{"compound": "Er2Sn2O7 pyrochlore", "method": "r²SCAN", "O 2p orbital occupancy per atom": 5.0, "band center ε_2p − E_VBM of occupied O states [eV]": -2.16}
{"compound": "Mg2Fe3As", "space_group": "No. 166", "method": "r²SCAN", "mean Bader atomic volume of magnesium [Å³]": 5.9, "mean Bader atomic volume of iron [Å³]": 17.8, "mean Bader atomic volume of arsenic [Å³]": 22.0}
{"compound": "Ca3Mg9Pd2", "space_group": "Immm", "method": "r²SCAN", "imaginary part of the dielectric constant due to interband transitions at 3 eV": 4.1, "imaginary part of the dielectric constant due to interband transitions at 5 eV": 2.7}
{"compound": "Mg3Au8", "space_group": "C2/m", "method": "r²SCAN", "450 nm reflectance [%]": 54, "550 nm reflectance [%]": 73, "633 nm reflectance [%]": 80, "650 nm reflectance [%]": 81}
{"compound": "MnPO4", "space_group": "No. 15", "method": "r2SCAN+U", "mean atomic volume [A^3/atom]": 11.0}
{"compound": "Mg2ZnAl", "space_group": "Cm", "method": "r²SCAN", "450 nm reflectance [%]": 87, "550 nm reflectance [%]": 87, "633 nm reflectance [%]": 86, "650 nm reflectance [%]": 87}
{"compound": "Mg2Bi", "space_group": "No. 129", "method": "r2SCAN+rVV10", "⟨ε2^inter⟩ (800–2500 nm)": 16}
{"compound": "CaCu2Ga5", "space_group": "No. 71", "method": "r²SCAN", "remark": "metallic, and in good metals electrons carry most of the heat", "K/μ": 1.84, "longitudinal sound velocity [km/s]": 4.61, "shear sound velocity [km/s]": 2.59, "vm [km/s]": 2.88, "Debye temperature θD [K]": 333, "κ_min [W/(m·K)]": 0.82}
{"compound": "Ni4Cu3Zn2", "space_group": "No. 12", "method": "r²SCAN", "first-neighbor distance r(Cu–Cu) [Å]": 2.46, "first-neighbor distance r(Ni–Ni) [Å]": 2.47, "minimum Ni–Cu interatomic distance [Å]": 2.48, "minimum Ni–Zn interatomic distance [Å]": 2.49}
{"compound": "Na4FeI6F", "space_group": "No. 216", "method": "r2SCAN+U+rVV10", "splitting between the top valence band and the next same-spin band [eV]": 0.00}
{"compound": "InCmCl6", "space_group": "No. 5", "method": "r2SCAN+rVV10", "theoretical bandgap energy [eV]": 3.66}
{"compound": "Pd3Cu2Au6", "space_group": "P-1", "method": "r²SCAN", "formation energy [eV per atom]": -0.09}